Q: What does rev-vdW-DF2 give for CH3CH2CH3 on the mixed cobalt/silicon-terminated CoSi2 (110) surface?
A: The internal C-C bond length of the adsorbate is 1.52 Å.

Task: estimate the rev-vdW-DF2 result for Ni(Me-amd)2 adsorbed on Ni/Si-terminated NiSi(111) precovered with 5.2 Cl per nm² (1.54 nm² cell, Me-amd: N,N'-dimethylacetamidinate) (remark: the layer rearranges into a higher form than its reference, and a lower one may exist; the search may have missed a lower arrangement of the layer).
Answer: internal C-C bond length of the adsorbate 1.50 Å